Computed values

When NiAgSn₈ (C222) is calculated with RPBE (remark: doubtful: it includes the strain energy of another functional's geometry), the formation enthalpy is 0.04 eV per atom.
We ran r²SCAN on NiCl2 (Fm-3m) (remark: doubtful: it includes the strain energy of another functional's geometry) and found that its formation enthalpy is -0.29 eV per atom. In the lab, NiCl2 (CdCl2 type, R-3m) shows a formation enthalpy of -305.5 kJ/mol.
We ran PET-MAD-S 1.6+D3(BJ) (machine-learned potential) on MgZn3S4 (P3m1) and found that its formation enthalpy is -1.21 eV per atom.
When ZrTiN₂ (P4/mmm) is calculated with PBEsol, the formation enthalpy is -1.85 eV per atom.